| Compound | Space group | System | Theory | Remark | Result |
|---|---|---|---|---|---|
| p(2×1)-O/Mo(110) (0.5 ML, threefold hollow) | - | In atom (in C2H6In; bonded to 2 C, and to 2 O of the surface) of the adsorbed product of the step InMe3 → InMe2* + Me*, coverage 0.89 × 10¹⁴ cm⁻² | r2SCAN+rVV10 | the product may have lower forms | internuclear distance of the indium-carbon bond 2.14 Å; In(adsorbate)-O(surface) bond distance 2.25 Å; vertical distance above the highest heavy atom of the adsorbate-free surface 1.9 Å |
| HO2⁻-mediated cleavage of the Si-N bond of the silicon nitride cluster model Si(NHSiH3)(OH)2-NHSiH3 in water, the O-O bond of HO2⁻ staying intact | - | associative attack at 1 molar etchant, with 3 more water molecules included explicitly | LC-ωPBE-D3(BJ)/SMD//B3LYP-D4 | this method missed its lab check; the change with temperature is unreliable; ωB97M-V's Si-N barriers are far below those from measured etch rates | base-10 logarithm of the per-bond Eyring rate in s⁻¹ at 80 °C and an etchant concentration of 1 mol L⁻¹ 3.4 |
| Cl loss from SiH2Cl2* to give SiH2Cl* and Cl* on the Si-terminated (112) facet of tetragonal-phase WSi2 already carrying 6.4 Br adatoms per nm² | - | supercell area of 1.24 nm² | rev-vdW-DF2 | the layer has a lower arrangement that the search missed; the surface itself rearranges | Si-Cl bond length in the transition state (breaking bond) 2.62 Å; ν‡ (magnitude of the imaginary frequency, fixed slab) 96 cm⁻¹; net atomic Bader charges summed over the adsorbate in the transition state -0.34 e; ZPE correction to the forward barrier -0.02 eV |
| bare monoclinic ZrO2(-111) | - | ordered monolayer of the phosphonic acid C11H23O3P (R-PO(OH)2 → RPO3H* + H*, R = undec-10-enyl, H* on a surface anion) | optB88-vdW on rev-vdW-DF2 geometries | this kind of calculation missed its lab check; at one density or more, a proton has passed between the heads, so the equation gives their average form; at one density or more, protons moved, so the layer isn't quite the equation's product | surface density that minimises the energy per molecule, of the two values 2.25 and 4.51 2.25 molecules/nm² |
| ordered Ge0.25Si0.75 | P-4m2 | Ce dopant on a Si site, ordered alloy, Wyckoff 2g, site coordination 2 Si + 2 Ge, d_avg = 2.38 Å | r2SCAN meta-GGA | - | shortest Ce–Si bond length, q = +1 2.73 Å; off-center distance of the Ce dopant, charge state +1 1.02 Å; shortest Ce–Si bond length, q = -1 2.83 Å; off-center distance of the Ce dopant, charge state -1 1.13 Å |
| bulk solid phase of CuCl | F-43m | etch reaction CuCl(s) + CH3SH(g) → Cu(SCH3)(g) + HCl(g) | RPBE//r2SCAN+rVV10 | only r2SCAN+rVV10 has a lab check's verdict | ΔE_overall per atom removed 1.63 eV |
| Nb1 P1 | I41md | unsupported (112) film with a thickness of 1.09 nm, made, [11-1] transport at 300 K, asymmetrically terminated film of 10 atomic planes, Nb-terminated top side decorated with ordered H adatoms at an areal density of 3.4 nm⁻² | PBEsol on rescaled r2SCAN geometries | not checked against measurements; functionals differ widely on its moments | G_ball/W (ΔE_F = -0.2 eV) 1.95 G₀/nm; G_ball/W (ΔE_F = -0.1 eV) 1.88 G₀/nm; G_ball/W (ΔE_F = +0.1 eV) 3.10 G₀/nm; G_ball/W (ΔE_F = +0.2 eV) 2.78 G₀/nm |
| (0001) surface of β-Si3N4 bearing 6.0 NH2 and 6.0 NH per square nanometer | - | band of the bend of NH bonded to two Si (mixed with the antisymmetric Si-N stretch of NH bonded to two Si; the 2nd highest in wavenumber of 3 such; one mode per cell) at the reacting site before the step N-HfCl3* + NH3 → N-HfCl2(NH2)* + HCl (earlier: HfCl4 binds at N-H and loses Cl as HCl), 1.5 nm² surface cell | rev-vdW-DF2 | such values missed their lab check in r2SCAN+rVV10 | wave number (harmonic) 1140 cm⁻¹ |
| interstitial Ti inside the layer in free-standing monolayer TiS3 | - | - | HSE06 hybrid DFT | the same atoms are lower as another defect; such values missed their lab check | (+/0) charge transition level above the VBM 0.58 eV; (+/0) charge transition level below the CBM 0.51 eV; (+1/0) charge transition level relative to the vacuum level -5.18 eV |
| amorphous In-Ga oxide (In:Ga = 3:1) | - | O atom (bonded to 4 In at 2.11 to 2.28 Å), defect-free, quenched sample 6 | HSE06 on r2SCAN geometries | such values missed their lab check; a learned potential made the glass | C_Q(¹⁷O) -1.36 MHz |
| all-amorphous HfO2-on-InGaZn4O7 stack | - | O atom (bonded to 1 Ga at 1.97 Å, 2 Zn at 1.98 to 2.06 Å and 1 In at 2.14 Å; 2.6 Å from the defect's centre; 3.5 Å into the amorphous InGaZn4O7 from the interface) at an O vacancy (charge 0; 2.7 Å into the amorphous InGaZn4O7 from the interface) in a stack | HSE06 ΔSCF | atoms' shifts narrowly missed their lab check; one small model of the interface | O 1s binding energy shift with respect to the same atom without the defect -0.36 eV |
| amorphous 3:1:1 indium-gallium-zinc oxide | - | O atom (bonded to 4 In; 3.31 Å from the defect) at an O vacancy holding two H (charge 0; as two H on metals; the missing O was bonded to 1 In and 2 Ga; nearest metals Ga at 2.0 Å, Ga at 2.2 Å, In at 2.7 Å, In at 3.4 Å and In at 3.6 Å) | r2SCAN meta-GGA | such values missed their lab check; a learned potential made the glass | C_Q(¹⁷O) 2.04 MHz; EFG asymmetry parameter η 0.67 |
| amorphous 1:1:2 indium-gallium-zinc oxide | - | O atom (bonded to 1 In and 3 Zn; 2.95 Å from the defect) at interstitial H (charge -1; as H on metal; nearest metals Zn at 1.8 Å, Zn at 1.8 Å, Zn at 2.5 Å, Zn at 2.7 Å and In at 3.0 Å) | LAK on r2SCAN geometries | such values missed their lab check; a learned potential made the glass; usually not the lowest form at this charge | C_Q(¹⁷O) 2.91 MHz |
| V_O near the Al2O3/InAs(001) interface (In-terminated InAs) | - | 1.8 Å into the amorphous Al2O3 from interface 2, the lower cation-terminated (001) face of InAs against Al2O3, at a site bonded to 3 Al | r2SCAN meta-GGA | one site in one model; one charge is only metastable; the defect moves or rebonds away from this site; not converged with the cell's size; a lower structure may be missing; the same calculation in HSE06 missed its lab check | thermodynamic charge-state transition energy (+2/0) from the valence band top of InAs 2.29 eV |
| a Ge vacancy near the interface of GeO2 on Ge(001) | - | 0.1 Å into the amorphous GeO2 from interface 2, at a site bonded to 1 Ge + 3 O, Fermi level at the VBM of Ge, against Ge | HSE06 hybrid DFT | one site in one model; includes a wider rearrangement of the stack; not checked against measurements | formation energy of the 0 charge state 0.37 eV |
| amorphous 4:1:1 indium-gallium-zinc oxide | - | O atom (bonded to 3 In and 1 Ga; 3.39 Å from the defect) at interstitial H (charge +1; as a hydroxyl; nearest metals Ga at 2.3 Å, Ga at 2.6 Å, In at 2.7 Å, Zn at 3.2 Å and In at 3.2 Å) | LAK on r2SCAN geometries | such values missed their lab check; a learned potential made the glass | C_Q(¹⁷O) -2.02 MHz |
| the reaction Ir(CH2CHCH2)3* → Ir(CH2CHCH2)2(CH2CHCH)* + H* on Ir(111) precovered with 5.6 CO per nm² | - | 1.61 nm² cell | rev-vdW-DF2 | this method missed its lab check on clean surfaces' barriers; the barrier may be too high, as the path starts above the reactants' lowest state; the clean surface was searched harder than the layer; it binds differently on the clean surface | change in apparent activation energy relative to the clean surface, both measured from the gas phase 0.67 eV |
| interstitial H in the HfSiO4/Si(001) interface region | - | 0.1 Å into the amorphous HfSiO4 from interface 2, the lower (001) face of Si against HfSiO4, bonded to 2 Si at charge +1, bonded to 1 Si at charge -1 | TASK | one site in one model; the same calculation in HSE06 missed its lab check | effective correlation energy U_eff at charge state 0 -0.10 eV |
| the product complex of the gas-phase ligand exchange ScCp2Cl + GeH4 → ScHCp2 + GeH3Cl | - | singlet | PBE0-D3(BJ)//ωB97X-D3(BJ) | not checked against measurements | relative enthalpy at 298 K (vs. separated reactants) 79.1 kJ/mol |
| amorphous Ga-Zn oxide (Ga:Zn = 2:1) | - | Zn atom (bonded to 4 O; 3.85 Å from the defect) at an O vacancy with one H 3.0 Å away (charge -1; as H on metal; the missing O was bonded to 2 Ga and 2 Zn; the metals nearest to the vacant site are Ga at 1.1 Å, Ga at 1.7 Å, Zn at 2.5 Å, Ga at 3.2 Å and Zn at 3.4 Å) | LAK on r2SCAN geometries | such values missed their lab check; a learned potential made the glass; metals trap two of the electrons; includes a lasting rearrangement of the glass | ⁶⁷Zn NQCC (C_Q) 38.3 MHz |
| Hf1 O2 | Pca21 | cleavage along the (100) plane, polar orthorhombic structure, axes b < c < a, cut between atomic planes 0.17 Å apart, with O outermost on both sides | r2SCAN meta-GGA | - | areal density of broken bonds 39.4 per nm²; longitudinal modulus along the plane normal 411 GPa |
| gaseous BrCl | - | name: bromine monochloride | binary-encounter-Bethe (BEB) theory on G0W0 levels//ωB97X-D3(BJ) | not checked against measurements | total electron-impact ionization cross section at 100 eV 7.13 Å²; total electron-impact ionization cross section at 200 eV 5.40 Å²; total electron-impact ionization cross section at 500 eV 3.04 Å²; total electron-impact ionization cross section at 1000 eV 1.81 Å² |
| Si(100)-(2×1), with one H on each dimer atom | - | etch step (*Si)2(*SiH)SiI + I(g) → (*Si)2SiI2 + *SiH• (I• breaking the Si-Si dimer bond), 1.18 nm² cell | RPBE//r2SCAN+rVV10 | not checked against measurements; without the halogen atom's spin-orbit coupling | energy of adsorption before the reaction step (negative if bound) -0.21 eV |
| a-InZnO (In:Zn = 1:1) | - | O atom (bonded to 1 In and 3 Zn at 1.95 to 2.14 Å), defect-free quenched configuration #6 | r2SCAN meta-GGA | such values missed their lab check; a learned potential made the glass | C_Q(¹⁷O) 1.50 MHz; EFG asymmetry parameter η 0.77 |
| the reaction AlCl2* → AlCl* + Cl* on Al-terminated NiAl(100) | - | - | harmonic transition-state theory on r2SCAN+rVV10//rev-vdW-DF2 | the same calculation in rev-vdW-DF2 missed its lab check on barriers | log10 of the forward rate constant in s⁻¹ at 200 °C 10.8; log10 of the forward rate constant in s⁻¹ at 300 °C 11.1; log10 of the forward rate constant in s⁻¹ at 400 °C 11.4; 300 °C reverse rate constant per site at unit coverages, log10(k/s⁻¹) 5.6 |
| gaseous RuHF2 | - | name: difluorohydridoruthenium | binary-encounter-Bethe (BEB) theory on Hartree-Fock orbitals with an ωB97M-V threshold | not checked against measurements | total electron-impact ionization cross section at 12 eV 0.0363 Å² |
| zincblende CdTe | F-43m | F dopant on a Te site, charge +1, atom: Te with 4 Cd at 2.76 to 2.87 Å, 5.4 Å from the defect | HSE06 ΔSCF on r2SCAN geometries | such values missed their lab check, which had only other elements | Te 3d core-level binding energy shift from the defect-free crystal 0.38 eV |
| sulfur segregated at the Ru(0001)∥Ta-terminated WC-type TaN(0001) coincidence interface | - | substituting at the Ru site of greatest compression, areal density one solute per 1.01 nm², 16:13 cell matching, rotation angle 13.9°, TaN in-plane strains of 2.2% and 2.2% | r2SCAN meta-GGA | not checked against measurements; an idealized interface, with no sites tried inside the TaN | solute segregation energy, referenced to a substitutional site in bulk Ru (negative values favour segregation) -0.57 eV |
| O vacancy occupied by a single H atom in amorphous In-Ga-Sn-O (In:Ga:Sn = 1:1:1) | - | charge +1, with H bonded to Ga at 1.74 Å, In at 2.15 Å, Sn at 2.25 Å, and 2.59 Å from the nearest O | r2SCAN meta-GGA | a learned potential made the glass; this method's wavenumbers just missed their lab check | maximum harmonic vibrational wavenumber of H 1403 cm⁻¹; Bader atomic charge of H -0.52 e |
| amorphous In-Zn oxide (In:Zn = 2:1) | - | O atom (bonded to 2 In and 1 Zn at 1.87 to 2.13 Å), defect-free, quenched sample 3 | HSE06 on r2SCAN geometries | such values missed their lab check; a learned potential made the glass | C_Q(¹⁷O) 4.94 MHz |
| amorphous SiO2 with 4.1 F per nm² | - | C atom (bonded to H, 2 C and Hf; one of 5 alike) of intact adsorbed HfCp(NMe2)3, coverage 0.69 per nm² | r2SCAN ΔSCF on r2SCAN+rVV10 geometries | its lab check passed, but had no case like this; one small patch, and a learned potential made the glass; the surface is metastable, as it has a lower form | C 1s BE (vs. E_vac of the adsorbate-free surface, one-point calibration to experiment) 290.43 eV |
| atomic N adsorbed on hydroxylated tetragonal SrTiO3(001), SrO-ended, with 3.3 OH that bridge two Sr and 3.3 lattice OH per nm² | - | coverage of 0.83 × 10¹⁴ cm⁻² | HSE06-D3//r2SCAN+rVV10 | not checked against measurements; the real surface's reconstruction is left out; the surface is metastable, as it has a lower form; a bond of the surface opens | adsorbate binding energy E_b (more negative = stronger binding) -1.83 eV; E_ad referenced to 0.5 N2 3.08 eV |